First-principles data

rhombohedral YOF, nickel interstitial defect
functional: r²SCAN with HSE06 band edges
remark: a lower state may be missing; less sure for a partly filled d or f shell; the host's gap may be too narrow
(2+/+) CTL above the VBM: 2.75 eV
(2+/+) CTL below the CBM: 3.88 eV
(+/0) CTL above the VBM: 4.48 eV
donor ionization energy (+/0): 2.16 eV
(0/2−) CTL above the VBM: 5.72 eV
(0/2−) CTL below the CBM: 0.92 eV